First-principles data

formula  symmetry  system  method  cell parameter a [Å]  cell parameter along the c axis [Å]  calculated density [g cm⁻³]  average nearest-neighbour interatomic distance [Å]  d_min(Nb–first shell) [Å]  largest Nb–ligand distance in the first coordination shell [Å]
TaNb2MoCo8  R3m  -1% biaxial strain in the (0001) plane  GGA-PBEsol  4.629  23.08  10.86  2.422  2.638  2.950